Computed values

La3Cu2In7 in R-3m
functional: DFT-r2SCAN
average La Bader charge: 1.25 e
average Cu Bader charge: -0.43 e
average In Bader charge: -0.41 e

osmium sesquisilicide in Pbcn
functional: DFT-r2SCAN
average Os Bader charge: -1.37 e
average Si Bader charge: 0.91 e

Li5NBr2 in Immm
functional: DFT-r2SCAN
average Li Bader charge: 0.88 e
average N Bader charge: -2.48 e
average Br Bader charge: -0.95 e

Ta3Nb4Mo2 in C2/m
functional: DFT-r2SCAN
average Ta Bader charge: 0.13 e
average Nb Bader charge: 0.15 e
average Mo Bader charge: -0.51 e

Cu3MoO5(SO4) in Pnma
functional: r2SCAN+U
average Cu Bader charge: 1.32 e
average Mo Bader charge: 2.79 e
average S Bader charge: 4.09 e
average O Bader charge: -1.20 e

Na2TlNp3Te6 in C2/m
functional: r2SCAN+rVV10
average Na Bader charge: 0.86 e
average Tl Bader charge: 0.44 e
average Np Bader charge: 1.66 e
average Te Bader charge: -1.19 e

Dy4GaSbS9 in Aea2
functional: DFT-r2SCAN
average Dy Bader charge: 1.98 e
average Ga Bader charge: 1.34 e
average Sb Bader charge: 1.24 e
average S Bader charge: -1.17 e

Cu3Ti8S16 in C2/m
functional: DFT-r2SCAN
average Cu Bader charge: 0.68 e
average Ti Bader charge: 1.79 e
average S Bader charge: -1.02 e